Calculated properties

## BaRh(SO4)2 (P-1, no. 2)
DFT-r2SCAN results
separation of the two highest valence bands in the VBM spin channel: 0.10 eV